Simulation summary

Formula, Symmetry, System, Theory, Remark, Result
CaV₂O₅, "Pmmn, no. 59", -, AK13, not the ground state, highest spin magnetic moment among all atomic sites 1.079 μ_B
Ba3CaFe2O9, P-3m1, -, PBEsol+DMFT, -, maximum long-time d-shell magnetic moment in the paramagnetic phase 2.899 μ_B; maximum equal-time d-shell moment 3.164 μ_B
ScZr₃Sn₂, "P-4m2, no. 115", "neutral vacancy on the Zr sublattice (8-fold site), simulation box of 24 atoms", GGA-PBEsol, -, electronic density of states near the Fermi level (within about 0.4 eV) 0.924 states/eV per atom
Na₃Tl₂Br₅, "C2/m, no. 12", "neutral vacancy on the Br sublattice (4-fold site), simulation box of 30 atoms", r2SCAN meta-GGA, -, net μ_spin per cell 1 μ_B; highest spin magnetic moment among all atomic sites 0.140 μ_B
BaSrTiSe₄, "P2₁/m, no. 11", -, PBE0, -, calculated width of the largest electronic gap close to EF 3.259 eV; calculated energy of the lowest unoccupied state relative to the highest occupied state 3.259 eV
MnBi2GeS6, R3, "neutral S vacancy (2-fold site), 30-atom cell", PBEsol+DMFT, "not the ground state; doubtful: the cells may differ in a second way, such as a distortion that only some of them made, so their differences needn't come from the stated change", maximum long-time d-shell magnetic moment in the paramagnetic phase 4.634 μ_B; maximum equal-time d-shell moment 4.676 μ_B
G-phase Ti₆Ni₇Al₁₆, -, "Co substitutional on Ni (site 1 of 2), 1-in-7 replacement", r2SCAN+rVV10, -, substitutional energy 0.20 eV
YZrZn, "Cmcm, no. 63", "neutral Ar in an interstitial position, relative to the pure elements, supercell of 36 atoms", HSE06 hybrid DFT, doubtful: it includes the strain energy of another functional's geometry, energy of formation 5.18 eV